First-principles data

When an O atom (in C4H13HfN2O; bonded to H and Hf, and to Zr of the surface) of the adsorbed product of the step O-Hf(NMe2)3* + H2O → O-Hf(NMe2)2(OH)* + HNMe2 (earlier: Hf(NMe2)4 binds at O-H and loses NMe2 as HNMe2) on ZrO2(001) (monoclinic, hydroxylated, bridging OH at 7.5 nm⁻²) (coverage 0.93 × 10¹⁴ cm⁻²) is calculated with HSE06 ΔSCF on r²SCAN+rVV10 geometries (remark: its lab check passed, but had no case like this; the product may have lower forms), the core-level O 1s binding energy (from the vacuum level of the adsorbate-free surface, calibrated to one measured line) is 536.74 eV and the core-level O 1s binding-energy shift (relative to the substrate's own line) is 1.69 eV.

When an O atom (bonded to C, and to Cu of the surface) of intact adsorbed acetic acid on bare Cu2O(111) (coverage 0.81 per nm²) is calculated with r²SCAN ΔSCF on r²SCAN+rVV10 geometries (remark: its lab check passed, but had no case like this; another termination may be more stable; the surface is metastable, as it has a lower form; includes a rearrangement of the slab), the core-level O 1s binding energy (from the vacuum level of the adsorbate-free surface, calibrated to one measured line) is 538.02 eV, the core-level O 1s binding-energy shift (relative to the substrate's own line) is 2.29 eV, the initial-state part of the O 1s shift (relative to the substrate's own line) is 0.47 eV and the final-state (screening) part of the O 1s shift (relative to the substrate's own line) is 1.82 eV.